Computed values

With r²SCAN+rVV10, we obtain for the ligand transfer F* + BFCl2 → Cl* + BF2Cl, which hands Cl to a top Zn atom (originally bonded to 4 F and 1 O) on fluorinated wz-ZnO(10-10), 11.9 F nm⁻² (surface unit cell of 1.34 nm²) (remark: the surface is metastable, as it has a lower form) a Bader charge on the reacting Zn atom in the transition state of 1.42 e, a Bader charge on the reacting F atom in the transition state of -0.86 e, a Bader charge on the reacting B atom in the transition state of 2.33 e and a Bader charge on the reacting Cl atom in the transition state of -0.60 e.